ordered RbAl0.75Ga0.25O2 (P-4m2, no. 115)
functional: SevenNet-0+D3(BJ) (machine-learned potential)
remark: doubtful: the cell and its end members may not have kept one structure
E_mix (ref. RbAlO2 and RbGaO2, both Fd-3m): -2.219 meV/atom

Rb4AlGa3O8 (P-4m2)
functional: SevenNet-0+D3(BJ) (machine-learned potential)
remark: doubtful: the cell and its end members may not have kept one structure
E_mix (ref. RbAlO2 and RbGaO2, both Fd-3m): -2.963 meV/atom